the aqueous conversion of [Bi(C2H3O2)(OH)(H2O)4]⁺ (pentagonal pyramidal, singlet, ligand bound by 1 carboxyl O) to [Bi(C2H3O2)(OH)(H2O)3]⁺ (pentagonal pyramidal, singlet, ligand bound by 2 carboxyl O), balanced by liquid water; ligand, in any protonation state: acetate / r2SCAN-D4/SMD//B3LYP-D4 with no outer waters (remark: not checked against measurements) / ΔG°(25 °C) -10.4 kJ mol⁻¹
adsorbed Ni monomer at a type-B step (triangular microfacet) on Ag(111) / transition-state theory on r2SCAN+rVV10 (remark: this method missed its lab check on barriers; the prefactor is assumed, and may be tenfold off) / exchange rate per path for step descent at 25 °C 8.6e+10 s⁻¹
beta-SiC, Zn-on-Si substitution ($\mathrm{Zn_{Si}}$), 3C polytype, charge 0, spin 1, about C3v symmetry, nucleus: Si with 4 C at 1.87 to 1.90 Å, 1.87 Å from the atom with the most spin, mean of 6 alike / HSE06 / ∫(ρ↑ − ρ↓) dV over the atom's Voronoi cell 0.008 electrons / atomic s spin population ρ$_{s}$ (PAW sphere) -0.002 electrons / integrated p spin density inside the atomic PAW sphere -0.002 electrons / integrated d spin density inside the atomic PAW sphere 0.009 electrons
In-Ga-Zn oxide (amorphous, 4:1:1 metal atomic ratio), O atom (bonded to 4 In at 2.10 to 2.22 Å), defect-free, quenched sample 7 / HSE06 on r2SCAN geometries (remark: such values missed their lab check; a learned potential made the glass; the sign means little, as η is near 1) / NQCC C_Q for ¹⁷O -2.24 MHz
Si(CH$_{2}$NH$_{2}$)(OH)$_{2}$-OSiH$_{3}$ cluster (modelling a low-k film or a silane monolayer) undergoing H$_{3}$O⁺-assisted hydrolysis of its Si-O bond in water, 3 further explicit waters, etchant at 1 mol/L, associative path / PBE0-D3(BJ)/SMD//B3LYP-D4 (remark: this method missed its lab check; in ωB97M-V/SMD it lies below a neighboring minimum, so is no barrier from that side) / Gibbs free energy of the first transition state (Si-O bond formation and 2 H transfers) relative to the separated reactants at 25 °C 16.6 kJ mol⁻¹ / Gibbs free energy of TS2 (Si–O bond cleavage with H transfer) relative to the separated reactants at 25 °C 22.7 kJ mol⁻¹
elementary step Hf(HBr)NBr$_{2}$* → HfNBr$_{2}$* + HBr* on HfN(100) with mixed Hf/N termination / rev-vdW-DF2 (remark: this method missed its lab check; freeing the products takes more than this barrier; a reactant or product has no intact minimum) / energy barrier for the surface reaction from the adsorbed initial state 0.05 eV
c-Si, Bi-Si pair ($\mathrm{Bi_{Si}}$–$\mathrm{Si_{i}}$), charge 0, spin 1/2, about Cs symmetry, nucleus: Si with 4 Si at 2.33 to 2.41 Å, 3.22 Å from the atom with the most spin, mean of 2 alike / HSE06 (remark: the isotropic part lacks core polarization) / ²⁹Si Fermi contact term -21.0 MHz / ²⁹Si anisotropic HFCC A$_{aniso}$ (A∥ = A$_{iso}$ + 2A_aniso) -0.85 MHz
Ga-Zn-O in the amorphous phase (Ga:Zn at. ratio 1:2), O atom (bonded to 4 Zn at 1.96 to 2.00 Å), defect-free, quenched sample 4 / r2SCAN (remark: such values missed their lab check; a learned potential made the glass) / NQCC C_Q for ¹⁷O 2.20 MHz / electric field gradient asymmetry parameter 0.77
corundum (Al$_{2}$O$_{3}$), Mg-Cu pair ($\mathrm{Mg_{Al}}$–$\mathrm{Cu_{i}}$), charge +1, spin 1/2, about C1 symmetry / r2SCAN on HSE06 geometries / total spin population on the Al atoms 0.00 electrons / total spin population on the Cu atoms 0.63 electrons / total spin population on the Mg atoms 0.00 electrons / total spin population on the O atoms 0.37 electrons
monoclinic ZrO$_{2}$, C-Hf pair ($\mathrm{C_{O}}$–$\mathrm{Hf_{Zr}}$), charge +4, at a 3-fold site of O, C1 symmetry, local vibrational mode: the 2nd highest of 3, an asymmetric O-C-O stretch / RPBE at r2SCAN's lattice (remark: its lab check passed, but had no case like this; the structure may be metastable in r2SCAN) / ω$_{harm}$ 1159 cm⁻¹
the gas-phase reaction NiCl2 + NH3 → NiCl(NH2) + HCl / CCSD(T)//PBE0-D3(BJ) (remark: not checked against measurements; the program warned about an electronic state; a large T1 diagnostic) / heat of reaction at 298 K (ΔH, negative if exothermic) 78.1 kJ mol⁻¹
(2×1)-reconstructed Si$_{0.5}$Ge$_{0.5}$(100) with each dimer atom capped by a single Cl, N atom (bonded to 3 H, and to Si of the surface; donating 2 H bonds to Cl) of intact adsorbed NH3, coverage 0.82 per nm² / r2SCAN on r2SCAN+rVV10 geometries (remark: one random arrangement of the alloy) / net Bader charge of the nitrogen atom in the ground state -1.42 e / Bader charge of N with the core hole (hole charge included) -1.40 e / change in adsorbate Bader electron population from the ground state to the core-hole state (overestimates electron transfer) 0.25